[r2SCAN] LaIn3(BO3)4 (R32): computed least direct gap = 4.37 eV